Calculated properties

One He atom in a-InGaZnO4 (bottleneck ring of one model cell (1 Ga, 2 In, 1 Zn, 4 O), center-to-nearest-atom distance 1.52 Å in the undisturbed glass, minimum contact distance 2.07 Å (He···O)) was studied in transition-state theory on r2SCAN+rVV10 (remark: not checked against measurements; a learned potential made the glass; uncertain by an order of magnitude or more; a real film may be far more permeable), where its cell-specific log10 permeability (mol/(m s Pa), dilute gas, T = 25 °C) equals -40.9, its cell-specific log10 permeability (mol/(m s Pa), dilute gas, T = 200 °C) equals -30.8 and its cell-specific log10 permeability (mol/(m s Pa), dilute gas, T = 400 °C) equals -25.6.